First-principles data

When a bilayer of MoSiGeN4 (N-Si-N-Mo-N-Ge-N from the bottom) on MoSiGeN4 (N-Ge-N-Mo-N-Si-N from the bottom) sliding from AbBcBbA BcCaCcB to AbBcBbA CaAbAaC stacking (stacking written from the bottom layer up, anion sites capitalized) is calculated with rev-vdW-DF2 (remark: not checked against measurements; this method probably binds layers somewhat too strongly), the interlayer adhesion energy is 22.96 meV/Å², the energy barrier to lateral sliding of the layers is 13.14 meV per unit cell and the energy barrier per unit area for interlayer sliding is 1.737 meV/Å².

When the AbBcBbA BcCaCcB → AbBcBbA CaAbAaC interlayer slide in parallel bilayer WSi2N4 (in-plane lattice strained +2% along both axes, site letters run upward, cations lowercase and anions uppercase) is calculated with LDA (remark: not checked against measurements; the LDA lacks long-range dispersion), the interlayer adhesion energy is 10.22 meV/Å².

When AbA/BaB/AbA-stacked 3-layer MoSe2 (stacking written from the bottom layer up, anion sites capitalized) is calculated with optB86b-vdW (remark: not checked against measurements; sensitive to the choice of valence shells), the interlayer binding energy per van der Waals gap is 25.32 meV/Å².

We ran optB86b-vdW on a bilayer of MoSSe (Se-Mo-S from the bottom) on MoSSe (S-Mo-Se from the bottom) sliding from AbA BcB to AbA CaC stacking (in-plane lattice strained -4% along both axes, site letters run upward, cations lowercase and anions uppercase) (remark: not checked against measurements; sensitive to the choice of valence shells) and found that its interlayer adhesion energy is 25.40 meV/Å², its energy barrier to lateral sliding of the layers is 11.83 meV per unit cell, its energy barrier per unit area for interlayer sliding is 1.425 meV/Å² and its ideal interlayer shear strength is 402 MPa.

We ran optB86b-vdW on a parallel bilayer of H-WTe2 on GaS sliding from AbbA BcB to AbbA CaC stacking (atomic planes listed from the bottom, A/B/C for anions, layers strained to share one in-plane unit cell) (remark: not checked against measurements; sensitive to the choice of valence shells) and found that its interlayer binding energy (in AbbA CaC stacking) is 21.87 meV/Å², its sliding activation energy out of AbbA CaC stacking is 22.80 meV per unit cell, its sliding barrier per area (out of AbbA CaC stacking) is 2.079 meV/Å², its sliding barrier (out of AbbA BcB stacking) is 8.68 meV per unit cell and its peak interlayer shear stress (out of AbbA CaC stacking) is 460 MPa.

We ran rev-vdW-DF2 on an antiparallel bilayer of WGe2N4 sliding from AbBcBbA BaAcAaB to AbBcBbA CbBaBbC stacking (stacking written from the bottom layer up, anion sites capitalized) (remark: not checked against measurements; this method probably binds layers somewhat too strongly) and found that its interlayer binding energy (in AbBcBbA BaAcAaB stacking) is 24.06 meV/Å², its sliding barrier (out of AbBcBbA BaAcAaB stacking) is 41.09 meV per unit cell, its sliding barrier per area (out of AbBcBbA BaAcAaB stacking) is 5.229 meV/Å² and its sliding barrier (out of AbBcBbA CbBaBbC stacking) is 1.36 meV per unit cell.

We ran optB86b-vdW on a bilayer of PtSSe (S-Pt-Se from the bottom) on PtSe2 sliding from AbC AbC to AbC BcA stacking (sites lettered from the bottom, anions in capitals, strained to a common lattice) (remark: not checked against measurements; sensitive to the choice of valence shells) and found that its interlayer binding energy (AbC AbC stacking) is 27.69 meV/Å², its sliding energy barrier from AbC AbC stacking is 74.15 meV per unit cell, its ΔE_b/A for sliding out of AbC AbC stacking is 6.371 meV/Å², its sliding barrier out of AbC BcA stacking is 6.20 meV per unit cell and its theoretical interlayer shear strength, sliding out of AbC AbC stacking is 1413 MPa.

When a 5-layer stack of WSe2 in AbA CaC BcB CbC BcB stacking (sites lettered from the bottom, anions in capitals) is calculated with optB86b-vdW (remark: not checked against measurements; sensitive to the choice of valence shells), the interlayer binding energy per van der Waals gap is 25.13 meV/Å².

When PtSSe over SnS2 (S, Pt and Se planes from the bottom up) under AbC AbC-to-AbC BcA sliding (atomic planes listed from the bottom, A/B/C for anions, layers strained to share one in-plane unit cell) is calculated with rev-vdW-DF2 (remark: not checked against measurements; sensitive to the choice of valence shells), the interlayer binding energy (AbC AbC stacking) is 19.99 meV/Å², the sliding energy barrier from AbC AbC stacking is 30.48 meV per unit cell, the ΔE_b/A for sliding out of AbC AbC stacking is 2.640 meV/Å², the sliding barrier out of AbC BcA stacking is 18.28 meV per unit cell and the theoretical interlayer shear strength, sliding out of AbC AbC stacking is 626 MPa.

We ran optB86b-vdW on 4-layer GaSe in the AbbA-BccB-AbbA-BaaB stacking order (stacking written from the bottom layer up, anion sites capitalized) (remark: not checked against measurements; sensitive to the choice of valence shells) and found that its interlayer binding energy per van der Waals gap is 18.68 meV/Å².

When a 5-layer stack of H-MoTe2 in AbA BcB AbA CaC AbA stacking (stacking written from the bottom layer up, anion sites capitalized) is calculated with r2SCAN+rVV10 (remark: not checked against measurements), the interlayer binding energy per van der Waals gap is 21.64 meV/Å², the potential step ΔV (upper minus lower vacuum) is 2.1 mV and the 2D electric polarization along the upward surface normal is 0.019 pC/m.

When 6-layer WS2 in the AbA/BcB/AbA/BcB/CaC/BcB stacking order (stacking written from the bottom layer up, anion sites capitalized) is calculated with rev-vdW-DF2 (remark: not checked against measurements; this method probably binds layers somewhat too strongly), the interlayer binding energy per van der Waals gap is 22.58 meV/Å².

We ran optB86b-vdW on a 5-layer stack of BN in Ab Ca Bc Ca Ab stacking (stacking written from the bottom layer up, anion sites capitalized) (remark: not checked against measurements; this method probably binds layers somewhat too strongly) and found that its interlayer binding energy per van der Waals gap is 25.54 meV/Å².

When the HfSe2/In2Te3 heterobilayer with polar α-In2Se3-type In2Te3 (√3×√3 polar layer rotated 30° and strained to the 2×2 HfSe2 lattice, with its polarization and tetrahedrally coordinated side toward the overlayer) is calculated with rev-vdW-DF2 (remark: not checked against measurements; rough, as the gap is nearly or fully closed; sensitive to the choice of valence shells), the interlayer adhesion energy is 14.63 meV/Å² and the interlayer distance between facing atomic planes is 3.410 Å.

When a bilayer of GaSe-type GaInSe2 (Se-In-Ga-Se from the bottom) on ZrSe2 sliding from AbC AbbA to AbC BccB stacking (atomic planes listed from the bottom, A/B/C for anions, layers strained to share one in-plane unit cell) is calculated with rev-vdW-DF2 (remark: not checked against measurements; sensitive to the choice of valence shells), the interlayer binding energy (in AbC AbbA stacking) is 18.18 meV/Å², the ΔE_slide out of AbC AbbA stacking is 24.35 meV per unit cell, the area-normalised sliding barrier out of AbC AbbA stacking is 1.913 meV/Å², the energy barrier to sliding out of AbC BccB stacking is 6.84 meV per unit cell and the peak interlayer shear stress (out of AbC AbbA stacking) is 376 MPa.

When a stack of MoSe2, WSe2 and WSe2 (bottom to top) in AbA BcB CaC stacking (sites lettered from the bottom, anions in capitals, strained to a common lattice) is calculated with optB86b-vdW (remark: not checked against measurements; sensitive to the choice of valence shells), the interlayer binding energy per van der Waals gap is 24.74 meV/Å².

When a 6-layer stack of MoS2 in AbA CaC AbA BcB AbA BcB stacking (sites lettered from the bottom, anions in capitals) is calculated with LDA (remark: not checked against measurements; the LDA lacks long-range dispersion), the interlayer binding energy per van der Waals gap is 12.55 meV/Å².

We ran rev-vdW-DF2 on an antiparallel bilayer of SnS2 on GaS sliding from AbbA BaC to AbbA CbA stacking (atomic planes listed from the bottom, A/B/C for anions, layers strained to share one in-plane unit cell) (remark: not checked against measurements; this method probably binds layers somewhat too strongly) and found that its interlayer binding energy (in AbbA CbA stacking) is 16.44 meV/Å², its ΔE_slide from AbbA CbA stacking is 16.70 meV per unit cell, its sliding barrier per area (out of AbbA CbA stacking) is 1.459 meV/Å² and its sliding activation energy out of AbbA BaC stacking is 13.52 meV per unit cell.

When a bilayer of GaSe-type GaInS2 (S-Ga-In-S from the bottom) sliding from AbbA BccB to AbbA CaaC stacking (stacking written from the bottom layer up, anion sites capitalized) is calculated with optB86b-vdW (remark: not checked against measurements; this method probably binds layers somewhat too strongly), the interlayer binding energy (in AbbA BccB stacking) is 19.26 meV/Å², the sliding barrier (out of AbbA BccB stacking) is 17.98 meV per unit cell, the sliding barrier per area (out of AbbA BccB stacking) is 1.497 meV/Å² and the sliding barrier (out of AbbA CaaC stacking) is 14.05 meV per unit cell.

When monolayer GaS on a polar monolayer of α-In2Se3 (2×2 on √3×√3 cells, rotated by 30°, the polar layer strained to fit, the polar layer's dipole away from GaS, which lies on its sixfold side) is calculated with optB86b-vdW (remark: not checked against measurements; sensitive to the choice of valence shells), the interlayer adhesion energy is 15.81 meV/Å² and the interlayer distance between facing atomic planes is 3.340 Å.

When a stack of α-In2Se3-type Ga2Se3 (fourfold side up), α-In2Se3-type Ga2Se3 (fourfold side down) and α-In2Se3-type Ga2Se3 (fourfold side up) (bottom to top) in AcBbA BcCaB CbAaC stacking (stacking written from the bottom layer up, anion sites capitalized) is calculated with rev-vdW-DF2 (remark: not checked against measurements; sensitive to the choice of valence shells), the interlayer binding energy per van der Waals gap is 16.70 meV/Å².

We ran rev-vdW-DF2 on a parallel bilayer van der Waals heterostructure of CdCl2 on HfSe2 undergoing interlayer sliding from AbC AbC to AbC BcA (atomic planes listed from the bottom, A/B/C for anions, layers strained to share one in-plane unit cell) (remark: not checked against measurements; sensitive to the choice of valence shells) and found that its interlayer binding energy (AbC AbC stacking) is 14.80 meV/Å², its sliding energy barrier from AbC AbC stacking is 17.91 meV per unit cell, its ΔE_b/A for sliding out of AbC AbC stacking is 1.458 meV/Å², its sliding barrier out of AbC BcA stacking is 7.80 meV per unit cell and its theoretical interlayer shear strength, sliding out of AbC AbC stacking is 305 MPa.

When a 3-layer stack of α-In2Se3-type In2S3 (fourfold side down) in AbBcA BcCaB CaAbC stacking (stacking written from the bottom layer up, anion sites capitalized) is calculated with rev-vdW-DF2 (remark: not checked against measurements; rough, as the gap is nearly or fully closed; this method probably binds layers somewhat too strongly), the interlayer binding energy per van der Waals gap is 17.62 meV/Å².

When a parallel bilayer of GaS sliding from AbbA BccB to AbbA CaaC stacking (at -4% biaxial strain, sites lettered from the bottom, anions in capitals) is calculated with optB86b-vdW (remark: not checked against measurements; this method probably binds layers somewhat too strongly), the interlayer adhesion energy is 19.81 meV/Å², the energy barrier to lateral sliding of the layers is 10.83 meV per unit cell and the energy barrier per unit area for interlayer sliding is 1.051 meV/Å².

We ran rev-vdW-DF2 on bilayer MgBr2 (parallel stacking) sliding AbC AbC to AbC BcA (stacking written from the bottom layer up, anion sites capitalized) (remark: not checked against measurements; sensitive to the choice of valence shells) and found that its interlayer binding energy (AbC AbC stacking) is 12.58 meV/Å², its sliding energy barrier from AbC AbC stacking is 11.97 meV per unit cell, its ΔE_b/A for sliding out of AbC AbC stacking is 0.941 meV/Å², its sliding barrier out of AbC BcA stacking is 9.52 meV per unit cell and its theoretical interlayer shear strength, sliding out of AbC AbC stacking is 209 MPa.

When a bilayer of H-WSeTe (Se-W-Te from the bottom) sliding from AbA BaB to AbA CbC stacking (stacking written from the bottom layer up, anion sites capitalized) is calculated with LDA (remark: not checked against measurements; the LDA lacks long-range dispersion), the interlayer binding energy per unit area in the AbA BaB configuration is 15.00 meV/Å².

When a bilayer of GaSe-type GaInS2 (S-Ga-In-S from the bottom) on ZrS2 sliding from AbC AccA to AbC BaaB stacking (atomic planes listed from the bottom, A/B/C for anions, layers strained to share one in-plane unit cell) is calculated with r2SCAN+rVV10 (remark: not checked against measurements), the interlayer binding energy (in AbC AccA stacking) is 15.92 meV/Å², the per-cell sliding energy barrier out of AbC AccA stacking is 19.33 meV per unit cell, the areal sliding barrier from AbC AccA stacking is 1.636 meV/Å² and the sliding energy barrier per cell from AbC BaaB stacking is 8.73 meV per unit cell.

We ran LDA on a bilayer of HfSSe (Se-Hf-S from the bottom) on HfSSe (S-Hf-Se from the bottom) sliding from AbC AbC to AbC BcA stacking (stacking written from the bottom layer up, anion sites capitalized) (remark: not checked against measurements; the LDA lacks long-range dispersion) and found that its interlayer binding energy (AbC AbC stacking) is 14.05 meV/Å².

When a bilayer of ZrSSe (S-Zr-Se from the bottom) on ZrS2 sliding from AbC AcB to AbC BaC stacking (sites lettered from the bottom, anions in capitals, strained to a common lattice) is calculated with optB86b-vdW (remark: not checked against measurements; sensitive to the choice of valence shells), the interlayer binding energy per area in AbC BaC stacking is 20.75 meV/Å², the activation energy for interlayer sliding from AbC BaC stacking is 12.33 meV per unit cell, the E_b per area for sliding from AbC BaC stacking order is 1.051 meV/Å², the activation energy for interlayer sliding from AbC AcB stacking is 11.25 meV per unit cell and the maximum restoring shear stress for interlayer sliding away from AbC BaC stacking is 244 MPa.

When a bilayer of ZrSSe (Se-Zr-S from the bottom) on ZrSe2 sliding from AbC AbC to AbC BcA stacking (sites lettered from the bottom, anions in capitals, strained to a common lattice) is calculated with LDA (remark: not checked against measurements; rough, as the gap is nearly or fully closed; the LDA lacks long-range dispersion), the interlayer binding energy (AbC AbC stacking) is 15.37 meV/Å².

We ran r2SCAN+rVV10 on the GaS/Ga2Te3 heterobilayer with polar α-In2Se3-type Ga2Te3 (2×2 GaS on the octahedral side of a √3×√3 polar layer strained to match, 30° twist, P away from GaS) (remark: not checked against measurements) and found that its interlayer adhesion energy is 12.69 meV/Å², its interlayer distance between facing atomic planes is 3.630 Å, its ΔV (vacuum above minus vacuum below) is -0.809 V and its sheet density of electrons donated to GaS by the polar layer is -0.73 ×10¹² cm⁻².